{"compound": "BiI6InNa2", "space_group": "R3", "system": "Va_Na[0] defect (site 2 of 2), supercell size: 40 atoms", "method": "optB88-vdW", "computed widest DOS gap near the Fermi level E_F [eV]": 1.426, "computed E_LUMO − E_HOMO [eV]": 0.000}
{"compound": "Ag2Au3", "space_group": "I4/mmm", "system": "(110) surface, film thickness 4.0 Å", "method": "r2SCAN", "mean distance to the closest neighbouring atom [Å]": 2.861, "film thickness t from the outermost nuclear positions [Å]": 2.049, "shortest nearest-neighbor distance [Å]": 2.836}